{"formula": "OH-terminated α-cristobalite SiO₂(101), 4.9 single SiOH/nm²", "case": "reaction O-H* + Si(nPr)(OMe)3 → O-Si(nPr)(OMe)2* + MeOH (first ligand exchange), surface cell area 1.63 nm²", "xc": "r2SCAN+rVV10", "TS bond distance H-O, shorter of the two bonds formed in the reaction [Å]": 1.21, "distance between H and O at the transition state, the longer of two bonds the reaction forms [Å]": 1.31, "d(Si–O) at the TS (bond formed) [Å]": 1.71, "R(O-H) in the transition-state geometry, shorter of the two bonds broken [Å]": 1.12, "TS bond length of the longer of the two O–H bonds that are cleaved [Å]": 1.19, "TS bond length of the Si–O bond that is cleaved [Å]": 1.82}
{"formula": "bare Ru(0001)", "case": "reaction C2H3O2* + NH3 → AcOH + NH2* at a full inhibitor layer of acetic acid (bound by AcOH → C2H3O2* + ½ H2; 7.6 per nm²), 1.57 nm² cell", "xc": "r2SCAN+rVV10", "d_TS(H–O) of the bond formed in the reaction [Å]": 1.19, "d_TS(N–H) of the bond cleaved in the reaction [Å]": 1.32, "O-Ru interatomic distance at the TS geometry (shorter of two bonds broken in the reaction) [Å]": 2.10, "oxygen–ruthenium distance in the transition state for the longer of the two such bonds broken in the reaction [Å]": 3.40, "lower bound on the saddle-point imaginary frequency [cm⁻¹]": 857, "ZPE contribution to the energy of the transition state measured from the separated reactants [eV]": 0.00}
{"formula": "amorphous Al₂O₃ with 7.2 OH/nm²", "case": "reaction OH* + APTES → C9H22NO3Si* + H2O (APTES = (3-aminopropyl)triethoxysilane), 1.11 nm² surface unit cell", "xc": "r2SCAN+rVV10", "remark": "crowded by its periodic images; one patch of a glass that a learned potential made; the slab has a lower form", "d_TS(H–O) of the bond formed in the reaction [Å]": 1.14, "d_TS(Al–N) of the bond formed in the reaction [Å]": 1.91, "d_TS(N–H) of the bond cleaved in the reaction [Å]": 1.40, "lower bound on the saddle-point imaginary frequency [cm⁻¹]": 608}
{"formula": "amorphous TiO₂ with 4.1 OH/nm²", "case": "reaction C4H12NOSi* + H* → C4H13NOSi at a full inhibitor layer of bis(dimethylamino)dimethylsilane (bound by SiMe2(NMe2)2 + H* → SiC4H12N* + C2H7N; 2.0 per nm²), 1.46 nm² surface unit cell", "xc": "r2SCAN+rVV10", "remark": "one patch of a glass that a learned potential made", "d_TS(H–O) of the bond formed in the reaction [Å]": 1.26, "d_TS(O–H) of the bond cleaved in the reaction [Å]": 1.14, "d_TS(N–Ti) of the bond cleaved in the reaction [Å]": 2.35, "d_TS(O–Ti) of the bond cleaved in the reaction [Å]": 2.12, "lower bound on the saddle-point imaginary frequency [cm⁻¹]": 759, "zero-point energy change from the reactant state to the transition state [eV]": -0.10}
{"formula": "a-Si₃N₄ slab terminated by NH₂ (4.3 nm⁻²) and NH (4.3 nm⁻²)", "case": "reaction C4H7O2* + H* → nPrCOOH at a full inhibitor layer of butanoic acid (bound by nPrCOOH + NH2* → C4H7O2* + NH3; 4.3 per nm²), 1.16 nm² surface unit cell", "xc": "r2SCAN+rVV10", "remark": "one patch of a glass that a learned potential made; the slab has a lower form", "d_TS(H–O) of the bond formed in the reaction [Å]": 1.13, "d_TS(N–H) of the bond cleaved in the reaction [Å]": 1.60, "d_TS(O–Si) of the bond cleaved in the reaction [Å]": 3.28, "lower bound on the saddle-point imaginary frequency [cm⁻¹]": 1049}
{"formula": "amorphous Ta₂O₅ with 4.7 OH/nm²", "case": "reaction OH* + BuPO3H2 → O2P(OH)Bu* + H2O (BuPO3H2 = butylphosphonic acid), 1.27 nm² surface unit cell", "xc": "r2SCAN+rVV10", "remark": "one patch of a glass that a learned potential made; the slab has a lower form", "d_TS(H–O) of the bond formed in the reaction [Å]": 1.06, "d_TS(Ta–O) of the bond formed in the reaction [Å]": 2.77, "d_TS(O–H) of the bond cleaved in the reaction [Å]": 1.38, "lower bound on the saddle-point imaginary frequency [cm⁻¹]": 34}
{"formula": "hydroxylated MgO(111) with 13.1 bridging OH groups nm⁻²", "case": "reaction OH* + MeSO3H → O3SMe* + H2O (surface group's replacement), surface cell area 0.91 nm²", "xc": "r2SCAN+rVV10", "remark": "the saddle covers only a later part of the step; the saddle may be that of another motion", "d(H–O) at the TS (bond formed) [Å]": 0.97, "d(Mg–O) at the TS (bond formed) [Å]": 3.86, "TS bond length of the O–H bond that is cleaved [Å]": 2.04, "TS bond length r(Mg–O), shortest of 3 bonds broken in the reaction [Å]": 3.47, "TS bond length r(Mg–O), longest of 3 bonds broken in the reaction [Å]": 4.45, "minimum possible magnitude of the imaginary frequency at the saddle point [cm⁻¹]": 32}
{"formula": "a-HfO₂ (6.7 OH nm⁻²) with coadsorbed MoF₅* + F* from MoF₆ (one surface O abstracted by Mo in the relaxed structure)", "case": "reaction MoOF5* + H2 → MoHF5(OH)*, 1.19 nm² surface unit cell", "xc": "r2SCAN+rVV10", "remark": "one patch of a glass that a learned potential made; the precursor's own reaction is doubtful", "d_TS(H–O) of the bond formed in the reaction [Å]": 1.24, "d_TS(Mo–H) of the bond formed in the reaction [Å]": 1.84, "H-H separation in the transition state, bond broken in the reaction [Å]": 1.02, "lower bound on the saddle-point imaginary frequency [cm⁻¹]": 1461}
{"formula": "clean Rh(111)", "case": "reaction H2O → OH* + H* (dissociative adsorption), surface cell area 0.99 nm²", "xc": "r2SCAN+rVV10", "remark": "r2SCAN+rVV10's magnetism here may be an artefact", "TS bond length of the H–O bond that is cleaved [Å]": 1.52, "minimum possible magnitude of the imaginary frequency at the saddle point [cm⁻¹]": 961}
{"formula": "TiN(111), with a full layer of O in the places of the next N, and H on one O in three, carrying the product of O-H* + RuO4 → O* and (RuO4·H)*", "case": "reaction RuO3(OH)* + H2 → RuHO2(OH)2*, 0.93 nm² surface unit cell", "xc": "r2SCAN+rVV10", "remark": "the reference surface relaxed to a lower form", "d_TS(H–O) of the bond formed in the reaction [Å]": 1.46, "d_TS(Ru–H) of the bond formed in the reaction [Å]": 1.71, "H-H separation in the transition state, bond broken in the reaction [Å]": 0.97, "lower bound on the saddle-point imaginary frequency [cm⁻¹]": 921}
{"formula": "(110)-oriented Mo with a (2×1) superstructure of O in threefold hollows (one O per two surface Mo atoms)", "case": "reaction H2 → H* + H* (with one H going to the surface's O), 1.12 nm² surface unit cell", "xc": "r2SCAN+rVV10", "d_TS(H–O) of the bond formed in the reaction [Å]": 1.24, "H-H separation in the transition state, bond broken in the reaction [Å]": 1.05, "lower bound on the saddle-point imaginary frequency [cm⁻¹]": 1285}
{"formula": "amorphous WO3 with 4.1 OH per nm² (a model of tungsten's native oxide)", "case": "reaction Ru(cymene)(chd) → C16H21Ru* + H* (by C-H scission; Ru(cymene)(chd) = (1,3-cyclohexadiene)(p-cymene)ruthenium), 1.46 nm² cell", "xc": "r2SCAN+rVV10", "remark": "one patch of a glass that a learned potential made", "d_TS(H–O) of the bond formed in the reaction [Å]": 1.29, "d_TS(C–W) of the bond formed in the reaction [Å]": 2.18, "d_TS(C–H) of the bond cleaved in the reaction [Å]": 1.61, "lower bound on the saddle-point imaginary frequency [cm⁻¹]": 1262}
{"formula": "Cu₂O(100) with 5.6 bridging OH/nm² (model of native copper oxide)", "case": "reaction Ru(cymene)(chd) → C16H21Ru* + H* (by C-H scission; Ru(cymene)(chd) = (1,3-cyclohexadiene)(p-cymene)ruthenium), 1.43 nm² surface unit cell", "xc": "r2SCAN+rVV10", "d_TS(H–O) of the bond formed in the reaction [Å]": 1.26, "d_TS(C–Cu) of the bond formed in the reaction [Å]": 1.94, "d_TS(C–H) of the bond cleaved in the reaction [Å]": 1.42, "lower bound on the saddle-point imaginary frequency [cm⁻¹]": 1107}
{"formula": "hexagonal-phase La₂O₃(0001) hydroxylated to 10.0 OH groups/nm²", "case": "reaction OH* + aniline → NHPh* + H2O, 1.20 nm² surface unit cell", "xc": "r2SCAN+rVV10", "remark": "the slab has a lower form; the surface has many forms, and lower ones may exist", "d_TS(H–O) of the bond formed in the reaction [Å]": 1.12, "d_TS(La–N) of the bond formed in the reaction [Å]": 2.87, "d_TS(N–H) of the bond cleaved in the reaction [Å]": 1.42, "La-O interatomic distance at the TS geometry (shorter of two bonds broken in the reaction) [Å]": 2.58, "lanthanum–oxygen distance in the transition state for the longer of the two such bonds broken in the reaction [Å]": 2.79, "lower bound on the saddle-point imaginary frequency [cm⁻¹]": 152}
{"formula": "native cobalt oxide, modelled as wurtzite CoO(0001) with 5.7 bridging OH/nm²", "case": "reaction Ru(tmm)(CO)3 → C7H5O3Ru* + H* (by C-H scission, and then H2O leaves to the gas, taking the surface's OH with it; Ru(tmm)(CO)3 = tricarbonyl(trimethylenemethane)ruthenium), 1.40 nm² surface unit cell", "xc": "r2SCAN+rVV10", "d_TS(H–O) of the bond formed in the reaction [Å]": 1.23, "d_TS(C–Co) of the bond formed in the reaction [Å]": 2.12, "d_TS(C–H) of the bond cleaved in the reaction [Å]": 1.42, "lower bound on the saddle-point imaginary frequency [cm⁻¹]": 1127}
{"formula": "amorphous InGaZnO4 with 6.9 OH per nm²", "case": "reaction OH* + BuSH → SBu* + H2O (BuSH = butanethiol), 1.16 nm² cell", "xc": "r2SCAN+rVV10", "remark": "one patch of a glass that a learned potential made; the slab has a lower form", "d_TS(H–O) of the bond formed in the reaction [Å]": 1.18, "d_TS(Ga–S) of the bond formed in the reaction [Å]": 2.49, "d_TS(S–H) of the bond cleaved in the reaction [Å]": 1.70, "d_TS(Ga–O) of the bond cleaved in the reaction [Å]": 1.87, "lower bound on the saddle-point imaginary frequency [cm⁻¹]": 466, "ZPE contribution to the energy of the transition state measured from the separated reactants [eV]": -0.03}
{"formula": "AlN(0001), with NH2 on three in four of the top Al atoms and NH3 on the rest", "case": "reaction N-H* + Hf(MeCp)2Me(OMe) → N-Hf(MeCp)2Me* + MeOH (with that N pulled off the surface, so that the unit has no bond to the surface; Hf(MeCp)2Me(OMe) = methoxo(methyl)bis(methylcyclopentadienyl)hafnium), 1.00 nm² cell", "xc": "r2SCAN+rVV10", "remark": "the polar slab has an unscreened field", "d_TS(H–O) of the bond formed in the reaction [Å]": 1.07, "d_TS(Hf–N) of the bond formed in the reaction [Å]": 2.22, "d_TS(N–H) of the bond cleaved in the reaction [Å]": 1.46, "lower bound on the saddle-point imaginary frequency [cm⁻¹]": 169}
{"formula": "OH-terminated disordered RuO₂ layer on Ru(0001) at 3.8 OH/nm², modelling native ruthenium oxide", "case": "reaction OH* + Hacac → acac* + H2O (Hacac = acetylacetone (enol)), 1.57 nm² surface unit cell", "xc": "r2SCAN+rVV10", "remark": "an unconfirmed saddle; one patch of a glass that a learned potential made", "d_TS(H–O) of the bond formed in the reaction [Å]": 1.68, "d_TS(Ru–O) of the bond formed in the reaction [Å]": 2.45, "d_TS(O–H) of the bond cleaved in the reaction [Å]": 1.00, "d_TS(Ru–O) of the bond cleaved in the reaction [Å]": 1.92, "lower bound on the saddle-point imaginary frequency [cm⁻¹]": 32}